Calculated properties

- MnFe₃Al₄ intermetallic (P4/mmm, #123): r²SCAN total magnetic moment per atom 0.07 Bohr magnetons per atom
- NaHf4N5 (R-3m): r²SCAN total magnetic moment per atom 0.00 Bohr magnetons per atom
- K₅Mn₂O₈(O₂)₂ (P1̄, #2): r²SCAN total magnetic moment per atom 0.00 Bohr magnetons per atom
- LiSr₂AgTe₂F₂ (P4̄m2, #115): HSE total magnetic moment per atom 0.00 Bohr magnetons per atom
- Mg7Nb18O36 (Pm): GGA-PBEsol total magnetic moment per atom 0.00 Bohr magnetons per atom
- PdBi₃ intermetallic (Ccce, #68): r²SCAN total magnetic moment per atom 0.00 Bohr magnetons per atom
- ZnMnTeO₆ (P3̄1c, #163): r2SCAN+U total magnetic moment per atom 0.00 Bohr magnetons per atom
- AuInSe2 (I-42m): HSEsol total magnetic moment per atom 0.00 Bohr magnetons per atom